We ran HSE06 on a defect pair of substitutional C on the O site and substitutional Fe on the Ga site in monoclinic Ga2O3 (charge +3, spin 2, on the Ga site with 6 O at a mean 2.00 Å and the O site with 3 Ga at a mean 1.87 Å, about Cs symmetry, nucleus: Ga with 3 O at 1.82 to 1.91 Å, 2.64 Å from the atom with the most spin, mean of 2 alike) (remark: the isotropic part lacks core polarization) and found that its principal value of A(⁶⁹Ga) closest to zero is 1.56 MHz, its middle principal value of A(⁶⁹Ga) by magnitude is 1.68 MHz and its gallium-69 hyperfine parameter along the principal axis of strongest coupling is 6.32 MHz. We ran HSE06 on substitutional Ta on the Ga site in zinc-blende GaAs (space group F-43m) (charge +1, spin 1/2, about D2d symmetry, nucleus: Ga with 4 As at 2.45 to 2.50 Å, 4.04 Å from the atom with the most spin, mean of 4 alike) (remark: the isotropic part lacks core polarization) and found that its principal value of A(⁶⁹Ga) closest to zero is 2.11 MHz, its middle principal value of A(⁶⁹Ga) by magnitude is 4.49 MHz and its gallium-69 hyperfine parameter along the principal axis of strongest coupling is 4.60 MHz. When Mo in an interstitial position in hexagonal GaN (charge +1, spin 1/2, about C3v symmetry, nucleus: Ga with 4 N at 1.92 to 1.95 Å, 4.13 Å from the atom with the most spin, mean of 3 alike) is calculated with HSE06 (remark: the isotropic part lacks core polarization), the principal value of A(⁶⁹Ga) closest to zero is -5.18 MHz, the middle principal value of A(⁶⁹Ga) by magnitude is -7.33 MHz and the gallium-69 hyperfine parameter along the principal axis of strongest coupling is -8.14 MHz.